Calculated properties

Crystal, System, Method, Remark, QCC C_Q for In-115 [MHz]
amorphous oxide of In and Zn in the atomic ratio 5:1, "In atom (bonded to 5 O; to 6 O without the defect; 2.65 Å from the defect) at an O vacancy (charge 0; the missing O was bonded to 3 In; nearest metals In at 1.5 Å, In at 1.9 Å, In at 2.7 Å, In at 2.8 Å and Zn at 2.9 Å)", LAK on r²SCAN geometries, "such values missed their lab check, which had only other elements; a learned potential made the glass; the sign means little, as η is near 1", 247